## ZrCa2Si4O12 [P21/m], conduction electrons
r2SCAN + SOC results
absolute Seebeck coefficient S(T = 600 K) at doping level N = 1e+18 cm⁻³: -735 uV/K
absolute Seebeck coefficient S(T = 600 K) at doping level N = 1e+19 cm⁻³: -537 uV/K
absolute Seebeck coefficient S(T = 600 K) at doping level N = 1e+20 cm⁻³: -341 uV/K
absolute Seebeck coefficient S(T = 600 K) at doping level N = 1e+21 cm⁻³: -156 uV/K